First-principles data

crystal, symmetry, case, theory, remark, result
PtS₂Se₂Sn, "Cm, monoclinic", -, PET-MAD-S 1.6+D3(BJ) (machine-learned potential), -, lowest ω_opt(Γ) (< 0 if imaginary) 84.82 cm^-1
intermetallic Mg₄Pd₂Sn₅, "P2/m, monoclinic", "V_Mg[0] defect (next to 4 Pd), 33-atom cell, chemical potentials of the pure elements", MS1, doubtful: it includes the strain energy of another functional's geometry, formation energy E_f 1.70 eV
intermetallic Ru₅CuAl₆, "Immm, orthorhombic", "Oᵢ[0] defect, 24-atom host supercell", v2-sregTM, -, DOS near E_F (about ±0.4 eV) 0.428 states/eV per atom
Ge₂SeSnTe₂, "Cm, monoclinic", -, HSE03, -, theoretical E_g 0.36 eV
MgCd2Zn3O6, Pm, "neutral H interstitial, 24-atom cell", DFT (r2SCAN), -, largest atomic shift in the host crystal 0.328 Å
WMoSi2, P4mm, "(110) surface, 13.4 Å film", hybrid DFT (HSE06), -, work function φ 4.53 eV
lanthanum tantalum oxide LaTaO₄, "I4₁/a, tetragonal", "(001)-oriented surface, 5.7 Å thick film", DFT (PBEsol), -, average nearest-neighbour interatomic distance 1.952 Å; z_max − z_min of the slab's atomic positions 4.568 Å; minimum nearest-neighbour distance 1.842 Å
GeLa₂O₉Zr₂, "C2/m, monoclinic", "Ge_Zr[0] defect (site 1 of 2), 28-atom cell, chemical potentials of the pure elements", DFT (r2SCAN), -, formation energy E_f 5.36 eV